Calculated properties

## AlN, tungsten on the aluminum site (W(Al)), charge +2, spin 1/2, about Cs symmetry, nucleus: N with 1 W at 1.96 Å and 3 Al at 1.96 Å, 1.96 Å from the atom with the most spin
HSE06 results
¹⁴N isotropic hyperfine coupling constant: -2.48 MHz
¹⁴N anisotropic hyperfine constant b (A∥ = a + 2b): 3.33 MHz
¹⁴N nuclear quadrupole coupling constant: -0.82 MHz
asymmetry parameter η: 0.03
Voronoi atomic spin population ρ: 0.063 electrons
spin-up minus spin-down p occupation in the atom's PAW sphere: 0.020 electrons

## alpha-Al₂O₃, yttrium–calcium defect pair (Y(Al)–Ca(Al)), charge 0, spin 1/2, about C1 symmetry, nucleus: Al with 6 O at 1.81 to 1.98 Å, 1.96 Å from the atom with the most spin
HSE06 results
remark: the isotropic part lacks core polarization
smallest-magnitude principal value of the ²⁷Al hyperfine tensor: -15.7 MHz
²⁷Al principal hyperfine constant Aii (middle in magnitude): -16.7 MHz
²⁷Al principal hyperfine constant Aii (largest in magnitude): -17.8 MHz

## bare tetragonal SrTiO3(001), TiO2-ended, ordered monolayer of the phosphonic acid C8H19O3P (R-PO(OH)2 → RPO3H* + H*, R = octyl, H* on a surface anion), grafting density 4.95 molecules/nm², 3 per simulation cell
r2SCAN+rVV10 on rev-vdW-DF2 geometries results
remark: not checked against measurements; a proton has passed between the heads, so the equation gives their average form
SAM formation energy per molecule vs the unfunctionalized surface and gas-phase precursor (negative if exothermic): -3.33 eV

## bare anatase TiO2(101), band of the Mo-O stretch of O bonded to Mo and two Ti (one mode per cell) at the reacting site before the step MoO2Cl* → MoO2* + Cl* (earlier: MoO2Cl2 dissociates at its bond to Cl), 1.2 nm² cell
r2SCAN+rVV10 results
mean length of the bonds involved in the stretch: 1.818 Å
Cartesian IFC between the bonded atoms in the bond direction: 25.8 eV/Å²
contribution of the assigned motion to the band: 77 %

## InAlP₂:C (space group P-4m2) with C substituting 1.56% of P, [C_P] = 3.4×10²⁰ cm⁻³, ordered alloy, neutral dopants in a periodic supercell, undoped r2SCAN lattice parameters, without SOC
TASK on r2SCAN geometries results
remark: not checked against measurements
E_VBM − EF of the pure host at equal hole concentration with a homogeneous compensating background charge: 0.155 eV

## bare InAs(110), etch step (*As)(*AsH)(*F)InF2 → the surface without it + InF3(g) (InF3 leaving; once the site has reacted with 3 HF), 1.57 nm² cell
rev-vdW-DF2//r2SCAN+rVV10 results
remark: not checked against measurements
energy of reaction with the products at infinite separation: 2.11 eV
desorption energy of the volatile product: 2.04 eV

## substitutional Cl_Si at the coincidence-site interface of C54-structure TiSi₂(001) with wurtzite-structure AlN(000-1) terminated by N, one solute per 0.79 nm² of interface, 4:9 surface-cell match, rotation angle 0.1°, AlN under 2.5% and 1.9% in-plane strain, a shortest, c longest
r2SCAN results
remark: not checked against measurements; an idealized interface, with no sites tried inside the AlN; may depend strongly on the coverage; the conductor would break within itself first; the fracture surfaces are metastable; includes a transfer of charge that parted faces wouldn't have
E_seg at the AlN fracture surface vs. a bulk TiSi₂ substitutional site (negative = bound): -1.81 eV

## homogeneous gas reaction in which ReF₆ and BH₃ swap ligands to yield ReHF₅ and BH₂F
ωB97X-D3(BJ) results
transition-state entropy at 298 K and 1 bar (relative to the separated reactants, doublet path, step 1 of 2): -128.6 J/(mol K)
zero-point contribution to the transition-state enthalpy (relative to the separated reactants, doublet path, step 1 of 2): 14.1 kJ/mol

## AlCV₂ (space group P6₃/mmc, no. 194), antimony interstitial (Sbᵢ)
PBEsol on r2SCAN geometries results
remark: not checked against measurements; it pushes an atom of Al off its site
Sb defect formation energy (reference: elemental bulk Sb): 4.17 eV

## bixbyite In2O3 (space group Ia-3), Hg on In's site, on the In site with 6 O neighbours at a mean 2.19 Å, net spin 1 μB at charge 0 and 0 μB at charge -1
r2SCAN + one-dimensional multiphonon theory with HSE06 coupling results
remark: other routes probably dominate; such values missed their lab check badly, and real capture can be far faster
direct multiphonon electron capture cross-section at 300 K, charge state 0: 2.9e-20 cm²

## amorphous Ga-Zn oxide (Ga:Zn = 1:5), O atom (bonded to 4 Zn; 2.55 Å from the defect) at an O vacancy with one H 2.6 Å away (charge -1; as H on metal; the missing O was bonded to 1 Ga and 2 Zn; the metals nearest to the vacant site are Zn at 1.4 Å, Zn at 1.5 Å, Zn at 1.8 Å, Ga at 2.5 Å and Zn at 2.9 Å)
LAK on r2SCAN geometries results
remark: such values missed their lab check; a learned potential made the glass; it may ionize in a larger cell; metals trap two of the electrons, and in HSE06 such forms are almost never as stable as charge +1
¹⁷O QCC (C_Q): -2.39 MHz

## P21/c monoclinic HfO₂ in which N occupies 1.56% and H occupies 1.56% of the anion sites, σ = 0, Hf₃₂O₆₂NH supercell
r2SCAN+rVV10 results
mass density: 10.170 g/cc
effective infrared-active mode frequency: 353 1/cm

## fluorinated monoclinic HfO₂(001) with 7.6 × 10¹⁴ bridging F atoms/cm², surface Hf atom (bonded to 5 O and 2 F, and to F of the adsorbate; 1.3 Å below the adsorbate-free surface's top heavy atom) beside reacted NF3 (split into NO (with O from the slab, with no bond to the surface) and 3 × F (on Hf)), adsorbed at an areal density of 0.95/nm²
r2SCAN on r2SCAN+rVV10 geometries results
remark: one of several forms of this termination; the surface is metastable, as it has a lower form; other products may be lower
Bader effective charge of hafnium in the ground state: 2.72 e
QTAIM charge of Hf in the presence of the core hole, including the hole's charge: 2.89 e

## non-crystalline ZrSiO₄, reaction Si-O + NH3 → Si-NH2 + H-O of one molecule with one Si-O bond, one bond chosen as representative, 1.64 Å long, coordination 4 O at the attacked Si and 2 Si at the leaving O, angle at that O 120°
PBE0-D3(BJ) on r2SCAN+rVV10 geometries results
remark: a learned potential made the glass
calculated zone-centre energy gap of the cell prior to the molecule's arrival: 6.26 eV
calculated Γ–Γ gap of the periodic cell at the reactant-complex geometry: 6.11 eV
calculated band gap Eg of the simulation cell (Γ point, product): 5.86 eV

## GaP (space group F-43m), recoiling P atom, bonded to 4 Ga, 144-atom cell at 0 K, kicked about 3° off [111], 68° from pointing at a bonded neighbour, on a line that passes 2.0 Å from the Ga atom 4.0 Å ahead
r2SCAN molecular dynamics results
highest kinetic energy reached by any atom except the primary knock-on atom after a recoil of 14.3 eV: 0.4 eV

## CCCHCHCO* → CHCHCC* + CO* on Rh(100)
harmonic transition-state theory on RPBE//rev-vdW-DF2 results
log10 kf(200 °C) in s⁻¹: 10.6
log10 kf(300 °C) in s⁻¹: 11.2
log10 kf(400 °C) in s⁻¹: 11.7
log10 of the backward rate constant in site⁻¹ s⁻¹ at 300 °C and unit coverages: 3.2

## amorphous oxide of In and Zn in the atomic ratio 1:1, O atom (bonded to 3 In and 1 Zn; 3.76 Å from the defect) at an O vacancy with one H 3.4 Å away (charge -1; as H on metal; the missing O was bonded to 3 In and 1 Zn; the metals nearest to the vacant site are Zn at 1.6 Å, In at 1.9 Å, In at 1.9 Å, In at 2.8 Å and In at 3.4 Å)
HSE06 on r2SCAN geometries results
remark: such values missed their lab check; a learned potential made the glass; it may ionize in a larger cell; metals trap two of the electrons, and in HSE06 such forms are almost never as stable as charge +1
¹⁷O QCC (C_Q): -1.88 MHz

## AlNi (space group Pm-3m, no. 221), Iᵢ diffusion, in its equilibrium configuration I kicks out a host Al atom and occupies its site
r2SCAN+rVV10 + harmonic transition-state theory on rescaled r2SCAN geometries and vibrations results
remark: not checked against measurements; the lowest interstitial has a host atom off its site, which may take a high barrier to reach; the small cell strains the interstitial, raising its energy; the small cell strains the saddle, raising its energy; one saddle of the network is mostly a move of host atoms, with an assumed prefactor; most of the impurity would be trapped at vacancies, so a measured diffusivity would be lower; reaching this path from the most stable site may cost more
log₁₀[D(100 °C)/(m² s⁻¹)]: -17.2
log₁₀[D(400 °C)/(m² s⁻¹)]: -13.2
log₁₀[D(800 °C)/(m² s⁻¹)]: -11.4
effective activation energy of diffusivity, −kB d(ln D)/d(1/T), at 400 °C: 0.66 eV
log10 of the diffusion pre-exponential factor D0 (m²/s) at 400 °C: -8.2

## NH₃-mediated In–P bond hydrolysis in In(OH)₂(H₂O)–PH₂ (InP cluster model) in water, extra explicit H2O: 3, etchant: 1 mol/L, reaction type: hydrolysis
ωB97M-V/C-PCM//B3LYP-D4 results
remark: this method missed its lab check; the change with temperature is unreliable; the metal has fewer neighbors than in many solids, so may react far more easily than its film; the metal may hold too few waters; ωB97M-V's barriers on metals are below measured ones
log10 of the Eyring rate constant per bond (s⁻¹) at 80 °C and 1 M etchant: -3.4

## gaseous SeMeCl, name: chloro(methyl)selenium
binary-encounter-Bethe (BEB) theory on G0W0 levels//ωB97X-D3(BJ) results
remark: not checked against measurements
kiz (Maxwellian, Te = 2 eV): 4.4e-16 m³/s
kiz (Maxwellian, Te = 3 eV): 3.1e-15 m³/s
kiz (Maxwellian, Te = 5 eV): 1.8e-14 m³/s
kiz (Maxwellian, Te = 10 eV): 8.7e-14 m³/s

## rutile GeO₂ (space group P4₂/mnm, no. 136), osmium on the germanium site (Os(Ge)), charge +1, spin 3/2, about D2h symmetry, nucleus: O with 2 Ge at 1.90 to 1.95 Å and 1 Os at 1.93 Å, 1.93 Å from the atom with the most spin, mean of 4 alike
HSE06 results
remark: the ground state is unsure
spin-up minus spin-down p occupation in the atom's PAW sphere: 0.090 electrons

## β-Ga2O3 (space group C2/m), Fe on Ga's site next to Hf on Ga's site, in its lowest form at each charge
HSE06 results
remark: the supercell may bias an open shell's anisotropy; not checked against measurements
lowest of the three principal elastic dipole components, charge +1, Fermi level pinned to the VBM (positive = lattice dilation): 9.8 eV
intermediate principal component of the defect elastic dipole in charge state +1, Fermi energy at the valence-band maximum, positive for a defect that expands the host: 11.5 eV
largest principal elastic dipole component, q = +1, Fermi level referenced to and set at the VBM (positive sign for lattice dilation): 12.1 eV

## monoclinic O₂Zr (space group P2₁/c, no. 14), iron on the zirconium site (Fe(Zr)), defect charge -1, spin magnetic moment 5 μB
r2SCAN + T-matrix results
remark: not checked against measurements; the defect's scattering is probably a little low; a charged defect's resonance can depend on the cell's size; leaves out scattering by the defect's spin or reorientation; the host's anharmonic force constants fit less well than usual
lowest resonant phonon-scattering frequency, sharp or broad, from the scattering phase shifts: 6.6 THz

## the aqueous cleavage of the Hf-O bond of Hf(OH)3-OHf(OH)3 (a cluster model of HfO2) by water, 4 further explicit waters, in pure water, hydrolysis
PBE0-D3(BJ)/SMD//B3LYP-D4 results
remark: this method missed its lab check; includes the metal's uptake of water; the metal may hold too few waters; forms with a further bridge, which can be much lower, were left out
Gibbs energy change ΔG for forming the prereaction complex from the separated reactants at 25 °C: -90.1 kJ/mol
ΔG(separated reactants → TS) at 25 °C for Hf–O rupture: -30.2 kJ/mol
G(product complex) − G(separated reactants) at 25 °C: -63.1 kJ/mol

## [Fe(C₂H₈N₂)₃]3+ in water, octahedral, doublet, ligand bound by 6 amine N; ligand, in any protonation state: ethylenediamine
B3LYP-D4/C-PCM with no outer waters results
highest ν_harm: 3523 1/cm

## reaction Ni(CH2CHCH2)(Cp)* → Ni(cyclo[CCHCHCHCH])(CH2CHCH2)* + H* on Si-terminated NiSi2(111) precovered with 7.8 Cl per nm², slab area 1.15 × 10⁻¹⁴ cm² per cell
harmonic transition-state theory on r2SCAN+rVV10//rev-vdW-DF2 results
remark: the same calculation in rev-vdW-DF2 missed its lab check on clean surfaces' barriers; the surface itself rearranges; the layer rearranges into a higher form than its reference, and a lower one may exist; a lower path may have been missed; may be too fast, as any rise to the separated fragments isn't counted
log10 kf(200 °C) in s⁻¹: -11.6
log10 kf(300 °C) in s⁻¹: -7.6
log10 kf(400 °C) in s⁻¹: -4.8
decadic logarithm of the reactive sticking coefficient at 300 °C in the absence of blocking by the layer: -18.6

## amorphous oxide of In and Ga in the atomic ratio 1:2, Ga atom (bonded to 5 O; to 4 O without the defect; 3.72 Å from the defect) at an O vacancy with one H 2.3 Å away (charge -1; as H on metal; the missing O was bonded to 1 In and 3 Ga; the metals nearest to the vacant site are Ga at 1.6 Å, Ga at 1.7 Å, Ga at 2.3 Å, In at 2.7 Å and Ga at 3.3 Å)
r2SCAN results
remark: not checked against measurements; a learned potential made the glass; metals trap two of the electrons, and in HSE06 such forms are almost never as stable as charge +1; without the cell's charged background, about 0.2 eV higher per unit of positive charge; with the core hole its sign may differ
Ga 1s binding energy shift without final-state effects, relative to the Ga average in the defect-free film: -0.34 eV
initial-state contribution to the Ga 1s binding energy shift, referenced to the same atom with no defect present: -0.35 eV

## clean Si(111)-2×2 adatom surface, reaction GeH3SiH3(g) → GeH2SiH3* + H* (dissociative adsorption; GeH2SiH3 goes to the Si adatom and H to the Si rest atom) at an adatom and the nearest rest atom (bare Si and bare Si), slab model with a 1.54 nm² lateral cell
rev-vdW-DF2//r2SCAN+rVV10 results
remark: r2SCAN+rVV10 missed its lab check on barriers
surface reaction barrier from the adsorbed reactant, E_act: 0.31 eV
saddle-point energy relative to the separated reactants: -0.08 eV
reverse reaction barrier: 1.86 eV
ΔE‡_overall, largest rise from any state to a subsequent one: 0.31 eV

## N₃Ta₄ (space group I4/mmm, no. 139), fluorine interstitial (Fᵢ), F₂ partial pressure of 1 bar, provided no compound precipitates
r2SCAN+rVV10 on rescaled r2SCAN geometries results
remark: not checked against measurements
log10 of the fluorine solubility (atoms per host atom) at 100 °C: -4.0
log10 of the fluorine solubility (atoms per host atom) at 400 °C: -4.0
log10 of the fluorine solubility (atoms per host atom) at 800 °C: -4.0

## gas-phase protolysis MoH(NH2)Cp2 + NH3 → Mo(NH2)2Cp2 + H2
ωB97X-D3(BJ) results
ΔS‡ (298 K, 1 bar, singlet path, vs. separated reactants): -146.0 J/(mol K)
zero-point energy correction to the activation enthalpy from separated reactants (singlet pathway): -7.3 kJ/mol

## reaction Hf(MeCp)N* → Hf(MeCp)* + N* on Hf/N-terminated HfN(100)
RPBE//rev-vdW-DF2 results
remark: this method puts whole depositions too far uphill
ΔrE for separately adsorbed species: 2.04 eV

## non-crystalline GeS₂, reaction Ge-S + H2 → Ge-H + H-S of one molecule with one Ge-S bond, attack on Ge bonded to 3 S, cleaving one 2.14 Å bond to S that bridges 2 Ge at 104°, site chosen for low product energy
r2SCAN on r2SCAN+rVV10 geometries results
remark: not checked against measurements; a learned potential made the glass
energy of the molecular precursor state relative to the gas-phase molecule plus the empty glass: -0.01 eV